DFT results

cubic LiZn13 (Fm-3c) by r2SCAN -> calculated E_gap 0.00 eV